Calculated properties

crystal, symmetry, system, functional, remark, result
Co1 Fe2 Mn1, "P4mm, no. 99", "Ti incorporated on the Mn sublattice (Ti_Mn), 25% Ti substitution", DFT (PBE), -, N(E) within ~0.4 eV of EF 0.796 states/eV per atom; spin polarisation near the Fermi level 25.41 %; total magnetic moment per cell 28.82 Bohr magnetons; maximum atom-resolved spin moment 2.572 Bohr magnetons
W6Re, C2/m, -, DFT (PBEsol), -, N(E) within ~0.4 eV of EF 0.625 states/eV per atom; Voigt–Reuss–Hill shear modulus 153.9 GPa; polycrystalline Young's modulus (Hill) 399.9 GPa; ν (Hill average) 0.299
NbMoSSe3, P3m1, "Br substituting for Se (site 1 of 3), 1 in 12", revTPSS, -, N(E) within ~0.4 eV of EF 0.384 states/eV per atom
C2 N3 Nb5, "P-6m2, no. 187", "neutral Nb-site vacancy (V_Nb) (next to 6 C), supercell of 40 atoms", r2SCAN meta-GGA, -, N(E) within ~0.4 eV of EF 0.336 states/eV per atom
Zr4Si5Ge3, Cm, -, WC, -, N(E) within ~0.4 eV of EF 0.260 states/eV per atom
Hf2CN, R-3m, "Zr substituting for Hf (next to 3 C and 3 N), under -0.5% of biaxial strain in the (0001) plane ({111} on the underlying cubic axes), 1 in 16", DFT (PBEsol), -, N(E) within ~0.4 eV of EF 0.243 states/eV per atom
ZrTaTe4, P-3m1, -, DFT-LDA, -, N(E) within ~0.4 eV of EF 0.497 states/eV per atom
As5 Eu3 P1 Zn6, "P31m, no. 157", -, DFT (PBEsol), doubtful, N(E) within ~0.4 eV of EF 0.543 states/eV per atom; spin polarisation near the Fermi level 75.27 %
Bi1 Br2 P2 V1, "Pm, no. 6", "neutral Br-site vacancy (v_Br) (2-fold site), supercell of 24 atoms", r2SCAN meta-GGA, -, N(E) within ~0.4 eV of EF 0.366 states/eV per atom; spin polarisation near the Fermi level 49.38 %; total magnetic moment per cell 2.526 Bohr magnetons; maximum atom-resolved spin moment 1.240 Bohr magnetons
Al1 As1 Ga1 N1, "P3m1, no. 156", -, TPSS, -, N(E) within ~0.4 eV of EF 0.082 states/eV per atom
Ge5SiC2, R3m, -, DFT (PBEsol), -, N(E) within ~0.4 eV of EF 0.131 states/eV per atom
Mg3Pt2Al, Fd-3m, "neutral Al vacancy, 24-atom cell", DFT (PBE), -, N(E) within ~0.4 eV of EF 0.386 states/eV per atom
ThCr2Si2-type BaRh2As2, I4/mmm, -, DFT (PBEsol), -, N(E) within ~0.4 eV of EF 0.643 states/eV per atom
Li7Mg, P-6m2, "Zn substituting for Mg, 1 in 6", DFT (PBEsol), -, N(E) within ~0.4 eV of EF 0.446 states/eV per atom
NiAl7, C2/m, -, r2SCAN meta-GGA, -, N(E) within ~0.4 eV of EF 0.345 states/eV per atom
Ti2NbVO8, Immm, -, DFT (PBE), -, N(E) within ~0.4 eV of EF 0.349 states/eV per atom; spin polarisation near the Fermi level 79.46 %; maximum atom-resolved spin moment 1.553 Bohr magnetons; mixing energy relative to TiVO4 and TiNbO4 in the Cmmm structure -38.79 meV/atom